Task: estimate the LDA result for a perovskite CaTiO3 supercell of 8 formula units with 2 Ca replaced by Gd and another 1 Ca removed (lowest-energy configuration found, zero stress, space group Pm, pseudocubic axes with a ≤ b ≤ c) (remark: the same calculation in r2SCAN+rVV10 missed its lab check; the perovskite cell's tilts and polarity may come from its cation order; the cell is polar, so this may be a frozen ferroelectric's response).
Answer: soft-mode frequency along the a axis 130 1/cm, soft-mode wavenumber along b 108 1/cm, frequency of the soft mode polarized along c 178 1/cm, fraction of the a-axis ionic permittivity due to the soft mode 0.16, Δε_soft/ε_ion along b 0.16 and soft-mode share of the c-axis lattice permittivity 0.13

Q: What does PBEsol give for a rutile-type TiO2–ZrO2 superlattice with (101) interfaces (fully relaxed P21/c cell, 2/2 cation-plane repeat, ideal rutile coordinate system) (remark: the same calculation in r2SCAN+rVV10 missed its lab check; undoped rutile TiO2 comes out much too soft)?
A: The soft-mode frequency along the a axis is 193 1/cm, the soft-mode wavenumber along b is 81 1/cm, the frequency of the soft mode polarized along c is 172 1/cm, the fraction of the a-axis ionic permittivity due to the soft mode is 0.29, the Δε_soft/ε_ion along b is 0.34 and the soft-mode share of the c-axis lattice permittivity is 0.14.

Q: What does LDA give for zinc-doped anatase TiO2 (16 f.u. cell, 1 Ti → Zn, 1 additional Zn inserted interstitially) (lowest-energy config. found, stress = 0, s.g. Pmm2, ideal-anatase axes a ≤ b) (remark: the same calculation in r2SCAN+rVV10 missed its lab check; functionals give different space groups; the cell is polar, so this may be a frozen ferroelectric's response)?
A: The soft-mode frequency along the a axis is 54 1/cm, the soft-mode wavenumber along b is 220 1/cm, the frequency of the soft mode polarized along c is 328 1/cm, the fraction of the a-axis ionic permittivity due to the soft mode is 0.31, the Δε_soft/ε_ion along b is 0.16 and the soft-mode share of the c-axis lattice permittivity is 0.17.

Task: estimate the PBEsol result for defective BaZrO3 in the perovskite structure with 1 Ba vacancy and 2 Zr-site Ta per 8 f.u. (minimum-energy configuration among those sampled, fully optimized, R-3m symmetry, a ≤ b ≤ c in pseudocubic notation) (remark: the same calculation in r2SCAN+rVV10 missed its lab check).
Answer: soft-mode frequency along the a axis 94 1/cm, soft-mode wavenumber along b 94 1/cm, frequency of the soft mode polarized along c 94 1/cm, fraction of the a-axis ionic permittivity due to the soft mode 0.14, Δε_soft/ε_ion along b 0.14 and soft-mode share of the c-axis lattice permittivity 0.14

Task: estimate the r²SCAN+rVV10 result for a perovskite CaTiO3 supercell of 8 formula units with 2 Ca replaced by Nd and another 1 Ca removed (most stable configuration found, relaxed to zero stress, Pmm2, apc ≤ bpc ≤ cpc) (remark: this method missed its lab check; the perovskite cell's tilts and polarity may come from its cation order; the cell is polar, so this may be a frozen ferroelectric's response).
Answer: soft-mode frequency along the a axis 54 1/cm, soft-mode wavenumber along b 117 1/cm, frequency of the soft mode polarized along c 86 1/cm, fraction of the a-axis ionic permittivity due to the soft mode 0.59, Δε_soft/ε_ion along b 0.30 and soft-mode share of the c-axis lattice permittivity 0.42

Task: estimate the r²SCAN+rVV10 result for the layered Ruddlesden-Popper perovskite Sr4Ti3O10 (+0.5% biaxially strained (001) film, I4/mmm structure, axes as in the high-symmetry RP parent cell, a ≤ b) (remark: this method missed its lab check; functionals disagree on whether it's polar; r2SCAN+rVV10 missed a lab check of how strain shifts anatase's soft mode).
Answer: soft-mode frequency along the a axis 32 1/cm, soft-mode wavenumber along b 32 1/cm, fraction of the a-axis ionic permittivity due to the soft mode 0.95 and Δε_soft/ε_ion along b 0.95

Q: What does LDA give for perovskite-type BaTiO3 in which lanthanum replaces 4 of the barium atoms and gallium replaces 4 of the titanium atoms in 8 formula units (monoclinic Cc, single special quasirandom structure at zero stress, pseudocubic axes a ≤ b ≤ c) (remark: the same calculation in r2SCAN+rVV10 missed its lab check)?
A: The soft-mode frequency along the a axis is 135 1/cm, the soft-mode wavenumber along b is 135 1/cm, the frequency of the soft mode polarized along c is 95 1/cm, the fraction of the a-axis ionic permittivity due to the soft mode is 0.16, the Δε_soft/ε_ion along b is 0.16 and the soft-mode share of the c-axis lattice permittivity is 0.17.

Q: What does r²SCAN+rVV10 give for the anatase polymorph of TiO2 with 1 O-site vacancy and substitution of 2 Ti by Y per 24 formula units (zero-stress geometry in Pm, lowest-energy atomic arrangement found, directions of the perfect anatase cell, taking a ≤ b) (remark: this method missed its lab check; the cell is polar, so this may be a frozen ferroelectric's response)?
A: The soft-mode frequency along the a axis is 244 1/cm, the soft-mode wavenumber along b is 250 1/cm, the frequency of the soft mode polarized along c is 309 1/cm, the fraction of the a-axis ionic permittivity due to the soft mode is 0.39, the Δε_soft/ε_ion along b is 0.39 and the soft-mode share of the c-axis lattice permittivity is 0.11.

Task: estimate the PBEsol result for defective SrHfO3 in the perovskite structure with 1 O vacancy and 2 Sr-site Na per 8 f.u. (lowest-energy configuration found, zero stress, space group Pm, pseudocubic axes with a ≤ b ≤ c) (remark: the same calculation in r2SCAN+rVV10 missed its lab check).
Answer: soft-mode frequency along the a axis 73 1/cm, soft-mode wavenumber along b 204 1/cm, frequency of the soft mode polarized along c 89 1/cm, fraction of the a-axis ionic permittivity due to the soft mode 0.15, Δε_soft/ε_ion along b 0.16 and soft-mode share of the c-axis lattice permittivity 0.14

Task: estimate the PBEsol result for rs-BaO (16-f.u. supercell, 4 Ba replaced with Ca) (one special quasirandom structure, stress-free, space group P1, pseudo-cubic axes ordered a ≤ b ≤ c) (remark: the same calculation in r2SCAN+rVV10 missed its lab check; the cell is polar, so this may be a frozen ferroelectric's response).
Answer: soft-mode frequency along the a axis 47 1/cm, soft-mode wavenumber along b 115 1/cm, frequency of the soft mode polarized along c 132 1/cm, fraction of the a-axis ionic permittivity due to the soft mode 0.21, Δε_soft/ε_ion along b 0.14 and soft-mode share of the c-axis lattice permittivity 0.10

Q: What does r²SCAN+rVV10 give for a (100)-oriented anatase TiO2/GeO2 superlattice (2 and 2 cation planes in turn, stress-free, space group Pmna, the ideal anatase cell's axes) (remark: this method missed its lab check)?
A: The soft-mode frequency along the a axis is 297 1/cm, the soft-mode wavenumber along b is 286 1/cm, the frequency of the soft mode polarized along c is 323 1/cm, the fraction of the a-axis ionic permittivity due to the soft mode is 0.51, the Δε_soft/ε_ion along b is 0.52 and the soft-mode share of the c-axis lattice permittivity is 0.24.